Calculated properties

Compound & Space group & Case & Functional & Remark & Result \\
\hline
OH/CoSi(100), Co/Si-terminated surface & - & 1.17 nm² cell & rev-vdW-DF2 & not checked against measurements; the surface itself rearranges & mean reaction energy per adsorbate for forming the adlayer from H2O(g) and H2(g), at 6.8 nm⁻² -0.71 eV; mean reaction energy per adsorbate for forming the adlayer from H2O(g) and H2(g), at 8.5 nm⁻² -0.66 eV; mean reaction energy per adsorbate for forming the adlayer from H2O(g) and H2(g), at 13.7 nm⁻² -0.46 eV \\
gaseous TaCl3I & - & name: trichloroiodotantalum & r2SCAN-D4//ωB97X-D3(BJ) & not checked against measurements; probably a little low, as the bonds to iodine come out too short & vertical EA 1.66 eV; vertical detachment energy (VDE) of the anion 2.22 eV \\
SiH3SiH2 adsorbed on Si-terminated C54-TiSi2(111) precovered with 4.4 CH3CH(CH3)O per nm² & - & 1.36 nm² cell & rev-vdW-DF2 & the surface itself rearranges; the layer rearranges into a higher form than its reference, and a lower one may exist; an adsorbed state may be short-lived; the layer has a lower arrangement that the search missed; the search may have missed a lower arrangement of the layer & shortest adsorbate-surface Si-Si bond length 2.40 angstrom; intra-adsorbate Si–H bond length 1.50 angstrom; Si–Si bond length in the adsorbate 2.38 angstrom \\
gas-phase reaction SiH3(NHiPr) → SiH4 + HN=CMe2 & - & - & ωB97M(2)//PBE0-D3(BJ) & not checked against measurements & single-step enthalpy barrier at 298 K 306.9 kJ/mol \\
mixed-dimer (2×4) reconstruction of clean GaP(001) & - & reaction Zn(CH3)2(g) → ZnCH3* + CH3* (dissociative adsorption; ZnCH3 goes to the P atom and CH3 to the Ga atom) at the two atoms of one dimer (bare Ga and bare P), 2.36 nm² cell & RPBE//r2SCAN+rVV10 & not checked against measurements & E_ads of the unreacted molecule (negative = bound) 0.24 eV; product energy referenced to the separated reactants -0.76 eV \\
B2 NiAl & Pm-3m, No. 221 & Cd-for-Al substitution & r2SCAN & not checked against measurements & one third of the trace of the isotropic elastic dipole tensor, Tr(P)/3 (positive if the defect expands the lattice) 6.9 eV \\
the gas-phase reaction AlH2(CH3) → AlH(CH3) + H & - & - & a collision-limit estimate on CCSD(T)//PBE0-D3(BJ) with Lindemann falloff & not checked against measurements & log10 of an upper bound on the rate constant in s⁻¹ at 300 °C, in 100 Pa of N2 -16.1 \\
hydroxyl-covered monoclinic HfO2(-111) with OH densities of 2.3 nm⁻² (terminal) and 2.3 nm⁻² (bridging) & - & C atom (bonded to O and 2 C, and to O of the surface) of intact adsorbed acetone, coverage 0.76 per nm² & r2SCAN ΔSCF on r2SCAN+rVV10 geometries & its lab check passed, but had no case like this; a bond of the surface opens & E_B(C 1s) (adsorbate-free surface E_vac = 0, calibrated to one experimental line) 293.18 eV \\